We ran B2GP-PLYP-D3(BJ)//ωB97X-D3(BJ) on gaseous RuEt(CO)⁺ (singlet, rearranged, cation of: carbonyl(ethyl)ruthenium) (remark: a ground state's spin is unsure) and found that its E(triplet) − E(singlet) is 0.32 eV.